Calculated properties

formula	symmetry	method	permittivity at 633 nm (ε1)	permittivity at 633 nm (ε2)
Ag2SbTe3	Immm, #71	r2SCAN+rVV10	2.2	23
potassium graphite (KC8)	-	r²SCAN	-1.7	0.49
LaNiSi3	Cmmm, #65	r²SCAN	2.4	21
ZnGa9Al2	P4/mmm, #123	r²SCAN	-54	19
BaLaRu2Ge2	P4mm, #99	r²SCAN	6.3	15
Hf2ZrIr	P4/mmm, #123	r²SCAN	-4.4	24
Sc3ZrCu4	P4/mmm, #123	r²SCAN	-2.6	9.1
LaYMgIn	F-43m, #216	r²SCAN	1.7	25
Ca3Ni4Ga2	C2/m, #12	r²SCAN	-4.0	13
Ti5Al2C2N	R-3m, #166	r²SCAN	6.4	18
Mg4InSn4	I4/m, #87	r²SCAN	-31	20
YAuSi	P6_3/mmc, #194	r²SCAN	-7.0	15